{"compound": "vitreous Nb₂O₅", "system": "reaction Nb-O + H2 → Nb-H + H-O of one molecule with one Nb-O bond, at one 1.88 Å bond picked for a low transition state and for a low product, with the attacked Nb bonded to 5 O, and the leaving O to 2 Nb at an angle of 99° to the bond, in the product", "method": "r2SCAN+rVV10", "remark": "a learned potential made the glass; other bonds change too; reducing the cations instead may be far more favourable; the attacked bond doesn't fully break", "Bader charge on Nb at the site of attack [e]": 2.68, "net atomic charge of the leaving O from Bader analysis [e]": -1.28, "atoms-in-molecules (AIM) net charge of the molecule's attacking hydrogen [e]": -0.43, "Bader charge on the transferred H atom [e]": 0.69}